Simulation summary

With r2SCAN+rVV10, we obtain for the etch step *Ru + *Br → RuBr(g) (the Ru is an adatom, and takes Br from the terrace) on Ru(10-10) with its terrace covered by 1.1 Br per nm² (0.92 nm² cell) (remark: its electronic state is in doubt; r2SCAN+rVV10's magnetism here may be an artefact) a r(Ru-Br) at the TS, bond formed of 3.42 Å, a Ru-Br separation at the saddle point (bond broken in the reaction) of 3.34 Å and an ω_imag at the TS, lower bound on its absolute value of 68 cm⁻¹.
Calculations on a missing O atom near the Si(110) interface with nitrided SiO2 (3.4 Å into the amorphous SiO2 from interface 1, at a site bonded to 2 Si) with HISS (remark: one site in one model; shallow levels aren't counted) yield a stable charge q for E_V ≤ E_F ≤ E_C of Si of 0.00 e.
With LDA on r2SCAN+rVV10 geometries, we obtain for a shorted Hf0.5Zr0.5O2-based FeCAP (Pca21 phase, (111) orientation) with Pt(111) electrodes (6 cation planes thick, ordered alloy, fcc Pt strained to fit the film, abrupt single-domain model, polarization counted from cubic fluorite, with Y in place of all the outermost cations and 1/2 O removed for each outermost cation at its top interface, at the bottom electrode) (remark: the same calculation in r2SCAN+rVV10 missed its lab check; an electrode reconstructed; includes any change in the interface's bonding) an electron barrier change ΔΦ_n upon polarization switching (away from the electrode minus toward it) of -0.05 eV.
Calculations on a Ga dangling bond (two Sb and one O neighbours) near the interface of Al2O3 on Ga-terminated GaSb(001) (0.2 Å into the GaSb from interface 1, the upper cation-terminated (001) face of GaSb against Al2O3, total charge 0, reaction: Ga• + H2O → Ga-OH + H) with r2SCAN+rVV10 (remark: one path at one site in one model; more than one step, with one saddle converged; the released atom ends up bonded, not free; not checked against measurements) yield an energy of the transition state with respect to the neutral dangling bond plus free H2O of 0.28 eV.
With BEEF-vdW on rescaled rev-vdW-DF2 geometries, we obtain for atomic carbon occupying a subsurface interstice of silicon/titanium-terminated TiSi(210) (axes b < c < a, 1.0 C atoms/nm², most stable site up to 2.15 Å deep) (remark: the same calculation in rev-vdW-DF2 missed its lab check on pure metals; a host atom moved far off its site) an E_abs (C reference: CH4(g) − 2 H2(g), exothermic if < 0) of 2.07 eV and an energy referenced to carbon adsorbed on the surface of -0.28 eV.
Calculations on interstitial H in amorphous In-Ga-Zn-O with an In:Ga:Zn atomic ratio of 5:1:6 (162-atom sample no. 6, Fermi level at the conduction band minimum, against ½H2) with hybrid DFT (HSE06) (remark: a learned potential made the glass; the activation energy is too high, to judge by measurements) yield a ΔE_f(min) + ΔE_m(long-range) for charge state +1 of -0.04 eV.
With hybrid DFT (HSE06), we obtain for W_Hf-Si_Hf in monoclinic HfO2 in No. 14 (net spin 1 μB at charge +1 and 2 μB at charge 0, in a metastable form at charge +1) (remark: the host also self-traps holes; such energies were too low in their lab check) an E_em for hole capture at q = 0 (vertical, if radiative) of 2.44 eV and a vertical valence-band-to-defect transition energy, initial charge +1 of 4.28 eV.
Calculations on the ligand redistribution WBr5(g) + TiCl4(g) → WBr4Cl(g) + TiBrCl3(g) with r2SCAN-D4//ωB97X-D3(BJ) (remark: not checked against measurements; strong spin-orbit coupling is left out) yield a H(TS) − H(separated reactants) at 298 K, doublet path, step 1 of 2 of -2.2 kJ mol⁻¹.